## orthorhombic TiTaIrNi₅ [Pmm2, no. 25]
PET-OMat-S (machine-learned potential) results
remark: without LO-TO splitting
highest-frequency Γ mode without LO–TO splitting: 263 cm⁻¹

## tetragonal Na₃RhO₄ [I4/mmm, no. 139]
MACE-MPA-0 (machine-learned potential) results
remark: without LO-TO splitting
highest-frequency Γ mode without LO–TO splitting: 721 cm⁻¹